Computed values

Ga [R-3m] by r²SCAN -> electronic DOS in a window of about ±0.4 eV centered on the Fermi energy 0.228 states/eV per atom
tetragonal AlSc6N7 [I4/mmm, no. 139] by N12 -> electronic DOS in a window of about ±0.4 eV centered on the Fermi energy 0.035 states/eV per atom
triclinic SnHgCu2Se2Te2 [P1, no. 1], P1 order with 50% unlike pairs by GGA-PBEsol -> electronic DOS in a window of about ±0.4 eV centered on the Fermi energy 0.309 states/eV per atom, ΔE relative to the C2 configuration 37.95 meV per atom
NbMo3Se3Te5 [P3m1] by rev-vdW-DF2 -> electronic DOS in a window of about ±0.4 eV centered on the Fermi energy 0.304 states/eV per atom
tetragonal AgCuNi8La4Sb6 [I-42m, no. 121] by BEEF-vdW -> electronic DOS in a window of about ±0.4 eV centered on the Fermi energy 0.575 states/eV per atom
monoclinic Ti10B5CSi4 [Pm, no. 6] by GGA-PBEsol -> electronic DOS in a window of about ±0.4 eV centered on the Fermi energy 0.489 states/eV per atom
monoclinic Cd7SnSe4Te4 [Pm, no. 6] by r²SCAN+rVV10 -> electronic DOS in a window of about ±0.4 eV centered on the Fermi energy 0.118 states/eV per atom
Ti6NbAl5 [Cmmm], +1.6% biaxial strain in the (010) plane by r²SCAN -> electronic DOS in a window of about ±0.4 eV centered on the Fermi energy 0.802 states/eV per atom, E_strain 6.386 meV per atom, average in-plane stress (tensile positive) 3.763 GPa
cubic In3S4 [Fd-3m, no. 227], -0.5% uniaxial strain along [001] by GGA-PBEsol -> electronic DOS in a window of about ±0.4 eV centered on the Fermi energy 0.326 states/eV per atom, E_strain 0.053 meV per atom, uniaxial stress σ (positive in tension) -0.136 GPa
orthorhombic PdPt2Fe8Mn [Amm2, no. 38] by r²SCAN (remark: not the ground state; doubtful: the cells may differ in a second way, such as a distortion that only some of them made, so their differences needn't come from the stated change) -> electronic DOS in a window of about ±0.4 eV centered on the Fermi energy 0.726 states/eV per atom
tetragonal Ni15CoFe4 [P4/mmm, no. 123], -3% uniaxial strain along [110] by HSE06 -> electronic DOS in a window of about ±0.4 eV centered on the Fermi energy 0.260 states/eV per atom, near-EF spin polarization -23.05 %, largest atomic spin magnetic moment 3.486 μ_B
tetragonal Pt3CoLa2Ge4 [P-4m2, no. 115], spins alternating (110) planes by v2-sregTM -> electronic DOS in a window of about ±0.4 eV centered on the Fermi energy 0.503 states/eV per atom, largest atomic spin magnetic moment 1.273 μ_B
MnRu2Li [R-3m], at 6 GPa by GGA-PBEsol -> electronic DOS in a window of about ±0.4 eV centered on the Fermi energy 1.000 states/eV per atom, largest atomic spin magnetic moment 1.304 μ_B
monoclinic Ni8PtFeMn2 [Cm, no. 8], +0.8% biaxial strain in the (100) plane by GGA-PBEsol -> electronic DOS in a window of about ±0.4 eV centered on the Fermi energy 0.908 states/eV per atom, near-EF spin polarization -6.43 %, largest atomic spin magnetic moment 3.259 μ_B, E_strain 1.771 meV per atom, average in-plane stress (tensile positive) 3.153 GPa
tetragonal Ga2Ir4Ca4SiGe [I4mm, no. 107] by GGA-PBEsol -> electronic DOS in a window of about ±0.4 eV centered on the Fermi energy 0.441 states/eV per atom
hexagonal Ru3Zr3Si2Ge [P-62m, no. 189], P-62m order with 42% unlike pairs by GGA-PBEsol -> electronic DOS in a window of about ±0.4 eV centered on the Fermi energy 0.500 states/eV per atom, energy difference ΔE with respect to the P-62m arrangement having 50% dissimilar-atom pairs -50.81 meV per atom
monoclinic BiTl2O5 [C2/c, no. 15], -2.25% uniaxial strain along [100], other dimensions held by GGA-PBEsol -> electronic DOS in a window of about ±0.4 eV centered on the Fermi energy 0.205 states/eV per atom, E_strain 4.006 meV per atom, uniaxial stress σ (positive in tension) -3.310 GPa
trigonal In4Cu3Ni5 [P3m1, no. 156], at 8 GPa by TM -> electronic DOS in a window of about ±0.4 eV centered on the Fermi energy 0.529 states/eV per atom
tetragonal GeZnO2 [P4mm, no. 99] by LDA -> electronic DOS in a window of about ±0.4 eV centered on the Fermi energy 0.129 states/eV per atom
monoclinic Ga2AlTi6N3 [C2/m, no. 12] by GGA-PBEsol -> electronic DOS in a window of about ±0.4 eV centered on the Fermi energy 0.458 states/eV per atom, G_VRH 105.7 GPa, E_Hill 261.2 GPa, Hill-averaged Poisson ratio 0.236, longitudinal acoustic velocity (polycrystalline average) 7.549 km/s, speed of sound (shear waves, polycrystal) 4.438 km/s
trigonal W3VSe5Te3 [P3m1, no. 156] by LDA -> electronic DOS in a window of about ±0.4 eV centered on the Fermi energy 0.467 states/eV per atom, largest atomic spin magnetic moment 0.002 μ_B
tetragonal Al9NiRu2Ti4 [P4mm, no. 99], +1% uniaxial strain along [001] by HISS -> electronic DOS in a window of about ±0.4 eV centered on the Fermi energy 0.449 states/eV per atom, E_strain 0.568 meV per atom, uniaxial stress σ (positive in tension) 1.379 GPa
HfIrSi [Pnma] by WC -> electronic DOS in a window of about ±0.4 eV centered on the Fermi energy 0.510 states/eV per atom
monoclinic Ni8Pt2Mn [C2/m, no. 12] by GGA-PBEsol -> electronic DOS in a window of about ±0.4 eV centered on the Fermi energy 1.419 states/eV per atom, near-EF spin polarization -26.67 %, largest atomic spin magnetic moment 3.143 μ_B
triclinic C8H6N2O2Te4 [P-1, no. 2], at 8 GPa by r²SCAN+D3(BJ) -> electronic DOS in a window of about ±0.4 eV centered on the Fermi energy 0.044 states/eV per atom
monoclinic WNbSe5 [P2_1/m, no. 11], +2.4% biaxial strain in the (100) plane by r²SCAN+rVV10 -> electronic DOS in a window of about ±0.4 eV centered on the Fermi energy 0.188 states/eV per atom, E_strain 10.75 meV per atom, average in-plane stress (tensile positive) 3.230 GPa
orthorhombic In2Au [Pnma, no. 62], -1.6% biaxial strain in the (100) plane by GGA-PBEsol (remark: doubtful) -> electronic DOS in a window of about ±0.4 eV centered on the Fermi energy 0.362 states/eV per atom
monoclinic Hf2Te [C2/m, no. 12], +1% biaxial strain in the (001) plane by HSE06 -> electronic DOS in a window of about ±0.4 eV centered on the Fermi energy 0.477 states/eV per atom, E_strain 2.525 meV per atom, average in-plane stress (tensile positive) 1.635 GPa
monoclinic Pt2Nb2S6TeSe [Cm, no. 8] by r²SCAN -> electronic DOS in a window of about ±0.4 eV centered on the Fermi energy 0.358 states/eV per atom
trigonal Ta3TiSi2C6 [P3m1, no. 156] by LDA -> electronic DOS in a window of about ±0.4 eV centered on the Fermi energy 0.271 states/eV per atom
trigonal NbAlHfN3 [P3m1, no. 156] by GGA-PBEsol -> electronic DOS in a window of about ±0.4 eV centered on the Fermi energy 0.209 states/eV per atom
rhombohedral Ru2MnMg [R-3m, no. 166], +1.5% biaxial strain in the (0001) plane by HSE06 -> electronic DOS in a window of about ±0.4 eV centered on the Fermi energy 0.628 states/eV per atom, near-EF spin polarization -26.97 %, largest atomic spin magnetic moment 3.821 μ_B